Calculated properties

compound  case  method  remark  result
amorphous SiO2 film surface with an areal OH density of 4.1/nm²  reaction [C8H17O3P]H* + MoO2Cl2 → [C8H17O3P]MoO2Cl* + HCl at a full inhibitor layer of octylphosphonic acid (bound by OctPO3H2 + OH* → PC8H18O3* + H2O; 4.1 per nm²), in-plane cell area 1.45 nm²  HSE06-D3(BJ)//r2SCAN+rVV10  not checked against measurements; an unconfirmed saddle; one patch of a glass that a learned potential made; the slab has a lower form  saddle-point energy relative to the isolated reactants 0.34 eV; surface reaction barrier starting from the adsorbed state 0.93 eV
pristine Ru(0001)  reaction Ru(EtCp)2 → C14H17Ru* + H* (by C-H scission; Ru(EtCp)2 = bis(ethylcyclopentadienyl)ruthenium) at a full inhibitor layer of 1-octanethiol (bound by OctSH → C8H17S* + ½ H2; 5.7 per nm²), in-plane cell area 1.57 nm²  rev-vdW-DF2//r2SCAN+rVV10  not checked against measurements; from a constrained structure, not a true saddle; the inhibitors move aside, over an unknown barrier  saddle-point energy relative to the isolated reactants 8.58 eV; surface reaction barrier starting from the adsorbed state 8.96 eV; transition-state energy difference between the inhibited and uninhibited surfaces (inhibited − uninhibited, each at its best site) 10.42 eV
amorphous HfO2 film surface with an areal OH density of 6.7/nm²  reaction GaCl3 → GaCl2* + Cl* at a full inhibitor layer of aniline (bound by aniline + OH* → C6H6N* + H2O; 4.2 per nm²), less one molecule per cell,, in-plane cell area 1.19 nm²  rev-vdW-DF2//r2SCAN+rVV10  not checked against measurements; one patch of a glass that a learned potential made  saddle-point energy relative to the isolated reactants -0.43 eV; surface reaction barrier starting from the adsorbed state 0.57 eV; transition-state energy difference between the inhibited and uninhibited surfaces (inhibited − uninhibited, each at its best site) 0.93 eV
pristine Cu(111)  reaction [C6H6N]* + AlCl3 → Cl* + [C6H6N]AlCl2 at a full inhibitor layer of aniline (bound by aniline → C6H6N* + ½ H2; 5.4 per nm²), in-plane cell area 1.48 nm²  rev-vdW-DF2//r2SCAN+rVV10  not checked against measurements; a lower path may exist; a surface atom is drawn up, over an unknown barrier; an inhibitor lifts off the surface, over an unknown barrier; from a constrained structure, not a true saddle; includes a rearrangement of the surface  saddle-point energy relative to the isolated reactants 1.84 eV; surface reaction barrier starting from the adsorbed state 2.51 eV
clean TiN(100)  reaction TiBr4 → TiBr3* + Br* at a full inhibitor layer of butanethiol (bound by BuSH → C4H9S* + ½ H2; 5.6 per nm²), less one molecule per cell,, in-plane cell area 1.78 nm²  rev-vdW-DF2//r2SCAN+rVV10  not checked against measurements; an unconfirmed saddle; the inhibitors move aside, over an unknown barrier; the reference layer relaxed to a lower form  saddle-point energy relative to the isolated reactants 0.75 eV; surface reaction barrier starting from the adsorbed state 1.17 eV; transition-state energy difference between the inhibited and uninhibited surfaces (inhibited − uninhibited, each at its best site) 3.54 eV
(2×1) oxygen-covered W(110) surface (½ ML in threefold sites)  reaction [C6H6N]* + HfCl4 → Cl* + [C6H6N]HfCl3 at a full inhibitor layer of aniline (bound by aniline → C6H6N* + ½ H2; 3.5 per nm²), in-plane cell area 1.70 nm²  r2SCAN+rVV10  not checked against measurements; from a constrained structure, not a true saddle; the top may be a constrained point on the way into the layer  saddle-point energy relative to the isolated reactants 0.97 eV
NH2/NH-terminated amorphous Si3N4 (4.3 NH2/nm², 4.3 NH/nm²)  reaction Ru(tmm)(CO)3 → Ru(tmm)(CO)2* + CO (Ru(tmm)(CO)3 = tricarbonyl(trimethylenemethane)ruthenium) at a full inhibitor layer of 1,2-ethanedithiol (bound by ethanedithiol + NH2* → C2H5S2* + NH3; 3.4 per nm²), less one molecule per cell,, in-plane cell area 1.16 nm²  HSE06-D3(BJ)//r2SCAN+rVV10  not checked against measurements; an unconfirmed saddle; its edge-sharing tetrahedra may be unusually reactive; one patch of a glass that a learned potential made; the reference layer relaxed to a lower form; the slab has a lower form  saddle-point energy relative to the isolated reactants 1.35 eV; transition-state energy difference between the inhibited and uninhibited surfaces (inhibited − uninhibited, each at its best site) 0.50 eV